Si0.5Ge0.5(100), with OH on each dimer's Si and H on its Ge, on alternate sides of the row, etch step (*Ge)2(*GeH)Si(OH) + HF(g) → (*Ge)2SiF(OH) + *GeH2 (HF breaking the Si-Ge dimer bond), at the Si that starts bonded to O at 1.66, Ge at 2.39, Ge at 2.39 and Ge at 2.46 Å, whose 2.46 Å bond breaks, 1.22 nm² cell / RPBE//r²SCAN+rVV10 (remark: r2SCAN+rVV10 missed its lab check on barriers; one random arrangement of the alloy) / intrinsic activation barrier (referenced to the adsorbed reactants): 1.63 eV / barrier height relative to the separated reactants: 1.27 eV / reverse activation barrier: 2.10 eV
amorphous La2O3, reaction La-O + H2O → La-OH + H-O of one molecule with one La-O bond, at one 2.34 Å bond picked as typical, with the attacked La bonded to 7 O, and the leaving O to 4 La at angles of 96°, 102° and 102° to the bond / rev-vdW-DF2 on r²SCAN+rVV10 geometries (remark: barely checked against measurements; a learned potential made the glass; other bonds change too; probably about 0.2 eV too low, to judge by coupled cluster on molecules; the search is unsure in glasses with a metal; next to no barrier is left with zero-point energy; the attacked bond doesn't fully break) / barrier height from the molecule's lowest-energy configuration adjacent to the bond: 0.04 eV